Computed values

With DFT-HSE06, we obtain for the Sn-C pair (SnHf–CO) in monoclinic hafnia (P2_1/c, monoclinic) (charge +1, spin 1/2, on the O site with 3 Hf at a mean 2.08 Å, about C1 symmetry, nucleus: O with 1 C at 1.41 Å and 2 Hf at 2.13 to 2.22 Å, 1.41 Å from the atom with the most spin) (remark: this charge is never the stable one) a principal component of A(¹⁷O) with the smallest absolute value of 5.30 MHz, an oxygen-17 hyperfine interaction tensor eigenvalue with the middle absolute value of 7.33 MHz, a ¹⁷O HFC principal value Aii (greatest in magnitude) of -33.0 MHz and a core-polarisation term of the isotropic ¹⁷O HFCC of 9.28 MHz.